First-principles data

Within r²SCAN molecular dynamics, the recoil ejection of HfBr2 from the surface of reconstructed bare monoclinic HfO$_{2}$(001) with O then replaced by 2 Br at 2.8 per nm² (outward-normal kick to the whole HfBr$_{2}$ group incl. shared ligands, 3 Hf-O and 2 Br-Hf bonds to the surface, Hf 2.47 Å below the highest atom, 1.06 nm² cell, 0 K, one trajectory, 11.77 eV recoil, departing fragment = kicked atoms plus ligands that stayed on them, minus any that broke away) (remark: may be off, as the trajectory didn't conserve energy well) is found to have a M$_{frag}$ (atomic spheres) at 20.04 fs of 0.00 μB, a M$_{frag}$ (atomic spheres) at 44.04 fs of 0.00 μB, a M$_{frag}$ (atomic spheres) at 71.04 fs of 0.00 μB, a M$_{frag}$ (atomic spheres) at 104.04 fs of 0.00 μB, a M$_{frag}$ (atomic spheres) at 146.04 fs of 0.00 μB and a M$_{frag}$ (atomic spheres) at 203.04 fs of 0.00 μB.